At the the Boltzmann equation for a metal (on r²SCAN's electron-phonon coupling, with PBEsol's spin-orbit correction) level, Hf4C3N (R-3m) shows an electron mean free path λ at room temperature (r2SCAN, with any SOC correction) of 16.1 nm, an intrinsic (phonon-limited) resistivity ρ at room temperature of 13.48 μΩ·cm, a ρ(300 K) for 8 nm × 8 nm wire (r2SCAN, SOC-corrected where applicable) of 32.5 μΩ·cm, an electron transport relaxation time τtr at room temperature (Drude model, r2SCAN, incl. any SOC correction) of 16.7 fs, a resistivity along the most resistive direction divided by that along the least resistive (r²SCAN, any spin-orbit correction included) of 1.92 and a r2SCAN electron-phonon resistivity at room temperature in the lowest-resistivity direction, including any SOC correction of 11.33 μΩ·cm.